With LDA, we obtain for a sheet of W2S3Te [Cm] (2 layers) a computed band-gap energy of 0.56 eV. Calculations on LaFeCoAsN [Cmc2_1, orthorhombic] with r2SCAN yield a computed band-gap energy of 0.00 eV. Calculations on TaTi3V6W2 [R3m] with r2SCAN+SOC yield a computed band-gap energy of 0.00 eV. With r2SCAN, we obtain for the (110) surface of TaNb2Mo3 [P4/mmm] (9.0 Å film) a computed band-gap energy of 0.00 eV. With HISS, we obtain for a two-dimensional structure of PbGe2Br6 [C2/m, monoclinic] (2 layers thick) a computed band-gap energy of 3.46 eV. With HSE06, we obtain for a (110) film of MgYAuCu (about 7 Å thick, with Li for the outermost Au) a computed band-gap energy of 0.00 eV. Calculations on the KAs (0 0 1) surface [P2_12_12_1, orthorhombic] (17.3 Å slab) with PBEsol yield a computed band-gap energy of 0.87 eV. Calculations on the (001) surface of Ti4MoN4 [I4/m] (8.4 Å film) with HSE06 yield a computed band-gap energy of 0.00 eV. With HSE06, we obtain for the (10-10) surface of Ca3PdGa3Ge2 [P-62m] (6.0 Å film) a computed band-gap energy of 0.00 eV. Calculations on the SrMg2As2 (11-20) surface [P-3m1, trigonal] (17.6 Å slab) with HISS yield a computed band-gap energy of 2.26 eV. Calculations on Ir3Ga2Al [P4/mmm, tetragonal] with optB86b-vdW yield a computed band-gap energy of 0.00 eV. Calculations on the VMn2Ga (1 1 0) surface [Fm-3m, cubic] (4.1 Å slab) with r2SCAN (remark: doubtful) yield a computed band-gap energy of 0.00 eV.